First-principles data

[r2SCAN] tetragonal ordered Mg0.25Cd0.25Zn0.5S (space group I-42m, No. 121), Cl on the S site, 1 in 20: lattice constant a = 5.589 Å, lattice constant c = 11.31 Å, mean distance from the doped site to its 4 nearest neighbours = 2.655 Å, change in volume per atom = 1.880 %
[r2SCAN] monoclinic SnY3Te2 (space group C2/m, No. 12): lattice constant a = 7.582 Å, lattice constant b = 13.20 Å, lattice constant c = 4.396 Å
[r2SCAN] cubic ZnHg2La (space group Fm-3m, No. 225), Cd on the Zn site, 1 in 8: lattice constant a = 7.289 Å, mean distance from the doped site to its 8 nearest neighbours = 3.179 Å, change in volume per atom = 0.565 %
[r2SCAN] rhombohedral ordered GaP0.5As0.5 (space group R3, No. 146): lattice constant a = 9.652 Å, lattice constant c = 11.81 Å